Task: estimate the GGA-PBE result for Hg3S4Zn [P-43m, #215].
Answer: energy of mixing from ZnS and HgS in the F-43m structure 13.38 meV/atom